Computed values

Calculations on trigonal Pd₂Ga₂Al [P3̄m1, no. 164] with r2SCAN meta-GGA yield a bulk modulus of 133 GPa.
Calculations on hexagonal LuCuO₂ [P6₃/mmc, no. 194] with r2SCAN meta-GGA yield a bulk modulus of 136 GPa.